{"compound": "Zn₅CdS₃Se₃", "space_group": "Cm", "method": "GGA-PBEsol", "lattice constant a [Å]": 14.62, "b lattice parameter [Å]": 3.930, "unit cell dimension c [Å]": 9.409, "ρ [g/cc]": 4.927, "average nearest-neighbor distance [Å]": 2.367, "β (conventional cell) [°]": 105.6}